DFT results

- zinc blende BN, Mg on the B site adjacent to Mg on the B site, charge -1, spin 1/2, about C2v symmetry, nucleus: N with 3 B at 1.51 to 1.53 Å and 1 Mg at 1.84 Å, 2.75 Å from the atom with the most spin, mean of 2 alike: r²SCAN on HSE06 geometries quadrupolar coupling constant C$_{Q}$ for nitrogen-14 -2.53 MHz, atomic spin population (Voronoi partitioning) 0.106 electrons
- AlN, Ge on the Al site adjacent to Ga on the Al site, charge 0, spin 1/2, about Cs symmetry, nucleus: N with 3 Al at 1.86 to 1.89 Å and 1 Ge at 1.99 Å, 1.99 Å from the atom with the most spin: r²SCAN on HSE06 geometries (remark: this charge is never the stable one) quadrupolar coupling constant C$_{Q}$ for nitrogen-14 1.45 MHz, atomic spin population (Voronoi partitioning) 0.133 electrons
- wurtzite GaN in P63mc, Sr on Ga's site, charge 0, spin 1/2, about Cs symmetry, nucleus: N with 3 Ga at 1.96 to 1.98 Å and 1 Sr at 2.32 Å, with the most spin: r²SCAN on HSE06 geometries quadrupolar coupling constant C$_{Q}$ for nitrogen-14 3.02 MHz, atomic spin population (Voronoi partitioning) 0.701 electrons